Simulation summary

* Al2TaSbO8 [Imm2]: r²SCAN+rVV10 mean electron mass 0.81 electron masses
* rhombohedral B2 In1 O6 Sc1 [#148]: DFT (r2SCAN) shear modulus 82 GPa, Young's modulus 214 GPa
* orthorhombic Ra1 Te1 [#63]: HSE06+D3 energy of formation -1.87 eV per atom
* Ti2Au [I4/mmm], (107) surface: DFT (r2SCAN) work function 3.99 eV
* monoclinic Ge1 O6 Ta2 [#15]: r²SCAN+rVV10 mean surface energy of the equilibrium shape 0.87 J/m², share of the equilibrium shape on its main form of face 40 %, flatness of the equilibrium shape 1.77, elongation of the equilibrium shape 1.09, sphericity of the equilibrium shape 0.86, formation energy of a 5 nm particle -2.633 eV per atom
* GdAg14Cd6InSn6Te14Se14 [C2]: r²SCAN+rVV10 (remark: the magnetic order is undecided) net moment 0.12 μB per atom
* orthorhombic ordered AlSb0.5As0.5 [#31]: HSEsol energy of formation -0.40 eV per atom
* CsCl-type FeSi, (211)-oriented surface, slab: large: learned potential, on a structure that it relaxed and DFT didn't adsorption energy of COOH by a learned potential, on a structure that it relaxed and DFT didn't -0.94 eV, adsorption energy of HCOO by a learned potential, on a structure that it relaxed and DFT didn't -1.62 eV, adsorption energy of COOH less that of HCOO by a learned potential, on a structure that it relaxed and DFT didn't 0.69 eV
* orthorhombic Bi5O7I: DD-r²SCANH with spin-orbit coupling excess of the least direct gap over the band gap by DD-r2SCANH 0.12 eV
* rhombohedral Bi1 Sb1 Sc2 [#166], (10-14)-oriented surface, slab: large: learned potential, on a structure that it relaxed and DFT didn't adsorption energy of O by a learned potential, on a structure that it relaxed and DFT didn't -0.51 eV
* orthorhombic Al1 Cr1 Fe1 O4 [#74]: DFT (r2SCAN) energy of formation -2.43 eV per atom
* hexagonal Ir1 Mn3 [#194], (10-13)-oriented surface: DFT (r2SCAN) surface energy 1.97 J/m²
* monoclinic Ba2 O9 Si2 Y2 [#14]: r²SCAN for the defects, against the other code's G0W0 band edges p-type doping limit above G0W0's valence-band top 3.04 eV
* cubic AlSb: hybrid DFT (HSE06) net moment 0.00 μB per atom
* orthorhombic C3 N4 O2 Si7 [#36]: DFT (r2SCAN) volume 10.8 Å³ per atom
* Sc5GaN5 [P4/mmm]: DFT (r2SCAN) energy of formation -1.85 eV per atom
* RaCd2As2 [P-3m1]: hybrid DFT (HSE06) calculated least direct gap 0.71 eV
* TiNi2Pt [P4/mmm], neutral Ni vacancy: DFT (r2SCAN) change of the net moment by a vacancy 0.00 μB
* Ni3Pt5P3 [I41md], (001) surface, no spin: DFT (r2SCAN) surface energy 1.13 J/m²
* orthorhombic O9 Th2 V2 [#64]: r²SCAN+U density 4.99 g/cm³, energy above competing phases 12 meV/atom
* monoclinic O6 Si2 Sn1 [#15], (111)-oriented surface: DFT (r2SCAN) surface energy 1.28 J/m²
* Hf2MnCo5B2 [P4/mbm]: DFT (r2SCAN) energy of formation -0.48 eV per atom
* orthorhombic Hg1 In4 Se3 [#31]: r²SCAN+rVV10 density 5.78 g/cm³, energy above competing phases 124 meV/atom, cohesive energy 2.80 eV/atom
* cubic Cd1 Pt1 Sc6 [#210]: DFT (r2SCAN) bulk modulus 75 GPa